At the r2SCAN level, C15Ca6Nb10 (#229) shows a ΔE_f of -0.25 eV atom⁻¹.
According to r2SCAN, BeRh2S4 (#227) has a ΔE_f of -0.73 eV atom⁻¹.
According to r2SCAN, CuKO3Sr2 (#51) has a ΔE_f of -2.14 eV atom⁻¹.
At the r2SCAN level, AlBeO4V (#91) shows a ΔE_f of -2.91 eV atom⁻¹.
At the r2SCAN level, AsCrGe10Ru12 (#143) shows a ΔE_f of -0.21 eV atom⁻¹.
According to r2SCAN, beta-eucryptite (AlLiO4Si) (#181) has a ΔE_f of -3.01 eV atom⁻¹. Experimentally, AlLiO4Si (eucryptite) has a formation enthalpy of -3.1438 eV/atom (298.15 K).
At the HSE06 level, K12SiTe3F10 (R-3m) shows a ΔE_f of -2.40 eV atom⁻¹.
According to r2SCAN, GdLaO3 (#156) has a ΔE_f of -3.69 eV atom⁻¹.
According to r²SCAN+U, Ga2Mo3O12 (#60) has a ΔE_f of -1.98 eV atom⁻¹.
According to r2SCAN, Cr3In2O12 (#14) has a ΔE_f of -1.79 eV atom⁻¹.
According to r2SCAN, Nd2O12Te3 (#164) has a ΔE_f of -1.86 eV atom⁻¹.
According to r2SCAN, Y3Au3Sb4 (I-43d) has a ΔE_f of -0.93 eV atom⁻¹.
At the r²SCAN+rVV10 level, Al8As6Se4Zn (#21) shows a ΔE_f of -0.73 eV atom⁻¹.
At the r²SCAN+rVV10 level, O5Pb2Te (#15) shows a ΔE_f of -1.32 eV atom⁻¹.
At the r²SCAN+U+rVV10 level, CrCuO4 (#63) shows a ΔE_f of -1.34 eV atom⁻¹.
At the r2SCAN level, GaGe2Ni6Sb (#156) shows a ΔE_f of -0.26 eV atom⁻¹.
According to r2SCAN, Y8Bi7Te9 (P-4m2) has a ΔE_f of -1.20 eV atom⁻¹.
According to r2SCAN, Er3WN3 (P4/nmm) has a ΔE_f of -1.71 eV atom⁻¹.
At the r²SCAN+rVV10 level, NaCd30MoTe24Se8 (Cmm2) shows a ΔE_f of -0.53 eV atom⁻¹.
At the r2SCAN level, cubic SnTe shows a ΔE_f of -0.26 eV atom⁻¹. Experiment gives SnTe (Fm-3m) a formation enthalpy of -60.7 kJ/mol, or -0.315 eV/atom (298 K).
At the r²SCANh level, Pt35SnS36 (Pmm2) shows a ΔE_f of -0.60 eV atom⁻¹.
At the r2SCAN level, Ta2MoSn (P4/nmm) shows a ΔE_f of 0.01 eV atom⁻¹.
At the r²SCAN+D4 level, As3Zr (#62) shows a ΔE_f of -0.69 eV atom⁻¹.
According to r²SCAN+rVV10, KLa2Te3 (#71) has a ΔE_f of -1.74 eV atom⁻¹.
According to r²SCAN+U, natrotantite (Na2O11Ta4) (NSP calculation) has a ΔE_f of -3.09 eV atom⁻¹.
At the r²SCAN+rVV10 level, Au18Ba3Rb2 (#166) shows a ΔE_f of -0.39 eV atom⁻¹.
At the r2SCAN level, Hf31O64Pd (#35) shows a ΔE_f of -3.64 eV atom⁻¹.
At the r2SCAN level, BCPSi (#156) shows a ΔE_f of -0.26 eV atom⁻¹.
At the r²SCAN+rVV10 level, O4TaTi (#10) shows a ΔE_f of -2.94 eV atom⁻¹.
According to r²SCAN+rVV10, AsGa2InSeTe2 (#25) has a ΔE_f of -0.43 eV atom⁻¹.
At the r²SCAN+rVV10 level, Al3CsIr4Si (#129) shows a ΔE_f of -0.81 eV atom⁻¹.
According to r2SCAN, Sc2Si (#62) has a ΔE_f of -0.65 eV atom⁻¹.